DFT results

crystal  space group  case  method  remark  result
polar orthorhombic (Pca21) Hf0.5Zr0.5O2  -  (001) film at -2% biaxial strain, one quasi-random Hf16Zr16O64 cell, uniform polarization reversal with the polar and spacer layers swapping roles  DFT-LDA  the same calculation in r2SCAN+rVV10 missed its lab check; real films switch at far lower fields  intrinsic switching field from the maximum slope of the energy path, forward 15.0 MV/cm; theoretical intrinsic coercivity from the steepest slope of the polarization-reversal path, backward 15.0 MV/cm
Al-doped monoclinic HfO₂ (P21/c) with Al on 6.25% of cation sites and charge-compensating vacancies on 1.56% of O sites  -  clamped to the polar phase's (001) plane at -1% biaxial strain, in its own lowest orientation, one quasi-random Hf30Al2O63 cell  r2SCAN+rVV10  not checked against measurements  energy above the polar Pca2_1 film -30.6 meV per formula unit
the gas-phase reaction SnCl3(OEt) → SnHCl3 + MeCHO  -  -  r2SCAN-D4//PBE0-D3(BJ)  not checked against measurements  ΔH_298K for the reaction 87.5 kJ mol⁻¹
gaseous Ru(cod)(CO)  -  name: carbonyl(1,5-cyclooctadiene)ruthenium  binary-encounter-Bethe (BEB) theory on Hartree-Fock orbitals with an ωB97M-V threshold  not checked against measurements; Hartree-Fock's electronic state may differ from DFT's  total cross section for ionization by electron impact at 50 eV 26.8 Å²; total cross section for ionization by electron impact at 70 eV 28.5 Å²; total cross section for ionization by electron impact at 100 eV 27.9 Å²; total cross section for ionization by electron impact at 200 eV 22.4 Å²; total cross section for ionization by electron impact at 500 eV 13.3 Å²; total cross section for ionization by electron impact at 1000 eV 8.07 Å²
OH-terminated amorphous SiO₂ (4.1 OH nm⁻²)  -  reaction O-H* + SiH(NMe2)3 → O-SiH(NMe2)2* + HNMe2 (SiH(NMe2)3 = tris(dimethylamino)silane) at a full inhibitor layer of (dimethylamino)trimethylsilane (bound by SiMe3(NMe2) + H* → SiC3H9* + C2H7N; 2.8 per nm²), less one molecule per cell,, 1.45 nm² cell  r2SCAN+rVV10  an unconfirmed saddle; one patch of a glass that a learned potential made; the slab has a lower form  Bader charge on the reacting O atom in the transition state -1.59 e; Bader charge on the reacting H atom in the transition state 0.53 e; Bader charge on the reacting Si atom in the transition state 3.09 e; Bader charge on the reacting N atom in the transition state -1.38 e
3C-SiC  F4̄3m  phosphorus at the silicon position, 3C polytype, charge +1, Td symmetry  PBEsol at r2SCAN's lattice  -  average P–C bond length over 4 bonds to the defect P 1.820 Å
indium zinc oxide (amorphous, 1 In per 2 Zn)  -  O atom (bonded to 1 In and 3 Zn; 3.96 Å from the defect) at an O vacancy holding two H (charge +2; as one H on metal and a hydroxyl; the missing O was bonded to 2 In and 2 Zn; nearest metals Zn at 1.9 Å, In at 2.0 Å, In at 2.3 Å, Zn at 3.0 Å and Zn at 3.5 Å)  r2SCAN meta-GGA  such values missed their lab check; a learned potential made the glass; the sign means little, as η is near 1  ¹⁷O NMR quadrupolar coupling parameter C_Q 1.92 MHz; η_Q 0.96
rutile GeO2  P42/mnm  Mo on Ge's site, with the pure elements as reservoirs  r2SCAN with HSE06 band edges  not checked against measurements  defect formation enthalpy with the Fermi energy at midgap -0.72 eV; lowest-formation-energy charge state at midgap 1 e
TaN  Fm3̄m  Cl randomly substituted for N, 2.9 per 100 lattice sites, or 6% of the N sites  DFT (PBEsol)  the perfect host distorts too  d_min(Cl–Cl) 2.77 Å; closest Cl···N contact 2.76 Å; closest Cl···Ta contact 2.29 Å; d_min(N–N) 2.65 Å; closest N···Ta contact 1.98 Å; d_min(Ta–Ta) 2.57 Å
bare α-Al2O3(0001)  -  C atom (in C3H5O2; bonded to 2 O and C) of reacted EtCOOH (split into C3H5O2 (on Al) and H (on O)), coverage 0.73 per nm²  r2SCAN ΔSCF on r2SCAN+rVV10 geometries  not checked against measurements; other products may be lower  initial-state part of the C 1s shift (relative to C bonded to 2 O and C in gaseous EtCOOH) 0.19 eV
isolated neutral Cu–In atom pair  -  lowest electronic state found, classical scattering by the repulsive part of the potential, by centre-of-mass energy  scalar-relativistic r2SCAN  not checked against measurements  diffusion cross section at 100 eV 4.36 Å²; diffusion cross section at 300 eV 2.78 Å²; diffusion cross section at 1000 eV 1.50 Å²; diffusion cross section at 3000 eV 0.803 Å²
wurtzite AlN  P6₃mc  vacancy on the nitrogen sublattice, net spin 0 μB at charge +1 and 1 μB at charge 0  r2SCAN meta-GGA  from an extrapolated curve; such barriers missed their lab check, and real ones can be far lower  electron capture barrier E_b (classical, CCD, initial charge state q = +1) 0.05 eV
bcc W(110)–fcc Cu(111) heterointerface (interfacial O, Γ = 3 atoms/nm²)  -  listed from the bottom up, matched at 14:18 surface cells, strained by up to 1.3%, each crystal's close-packed rows turned from the last one's by 6°  r2SCAN meta-GGA  this method missed its lab check; an idealized interface  work of separation W_sep at the weakest plane 2.67 J m-2
gaseous PtH2  -  name: platinum dihydride  binary-encounter-Bethe (BEB) theory on Hartree-Fock orbitals with an ωB97M-V threshold  not checked against measurements; Hartree-Fock's electronic state may differ from DFT's  k_ion (Maxwellian electrons, k_BT = 2 eV) 2.8e-16 m³/s; k_ion (Maxwellian electrons, k_BT = 3 eV) 2.1e-15 m³/s; k_ion (Maxwellian electrons, k_BT = 5 eV) 1.2e-14 m³/s; k_ion (Maxwellian electrons, k_BT = 10 eV) 5.8e-14 m³/s
otherwise H-saturated Si(110) surface  -  band of the Si-H stretch of SiH bonded to three Si (2 modes per cell) at the reacting site before the step SiH3Cl(g) → SiH3* + Cl* (at two bonded surface atoms (bare Si and bare Si)), 1.3 nm² cell  r2SCAN+rVV10  -  intensity-weighted mean harmonic frequency 2145 1/cm; Morse estimate of the anharmonic vibrational wave number 2064 1/cm; vibrational wavenumber in the harmonic approximation with hydrogen exchanged for deuterium 1542 1/cm
Pd₂Zn  Pnma  r2SCAN structure, axes b < a < c  HSE06 hybrid DFT  -  Sharvin conductance per unit area through the (111) plane 0.415 ×10¹⁵ S/m²